Computed values

Measurements on GaP (F-43m) find a defect level above the valence band of 1.452 eV (for O, deep donor, O0/O+ transition, P site) and a defect level below the conduction band of 900 meV, or 0.9 eV (for O, donor). When O on P's site in zinc-blende GaP (F-43m) is calculated with r2SCAN with HSE06 band edges, the (+/0) CTL above the VBM is 1.20 eV, the (+/0) CTL below the CBM is 1.06 eV, the (0/-) CTL above the VBM is 1.63 eV and the (0/-) CTL below the CBM is 0.64 eV.